Task: estimate the r²SCAN result for the (010) surface of Ti3NiC (space group Cmcm) (no spin).
Answer: surface energy per unit area 2.28 J m-2

Q: What does r²SCAN give for the (150) surface of W2O5 (space group Cmmm) (remark: perhaps lowered by a distortion)?
A: The surface energy per unit area is 0.94 J m-2.

Task: estimate the r²SCAN+rVV10 result for the (310) surface of Al2Te2Se (space group Cc) (remark: may be polar).
Answer: surface energy per unit area 0.52 J m-2

Q: What does r²SCAN give for the (1 1 0) surface plane of Zr$_5$Ce$_3$O$_{16}$ (space group C222, no. 21)?
A: The surface energy per unit area is 1.86 J m-2.

Task: estimate the r²SCAN result for the (3 1 -1) surface plane of Mg$_2$Ge$_3$O$_8$ (space group C2/m, no. 12).
Answer: surface energy per unit area 1.06 J m-2

Task: estimate the r²SCAN result for the (311) surface of GdO (space group Fm-3m).
Answer: surface energy per unit area 1.01 J m-2

Q: What does r²SCAN give for the (2 1 0) surface plane of TlPr$_3$N (space group Pm-3m, no. 221)?
A: The surface energy per unit area is 1.17 J m-2.

Task: estimate the r²SCAN result for the (120) surface of HgZn3Te4 (space group Pmn21).
Answer: surface energy per unit area 0.21 J m-2